1. double perovskite cesium sodium iron chloride: rVV10 (remark: in its own antiferromagnetic order) magnetization M 0.00 Bohr magnetons per atom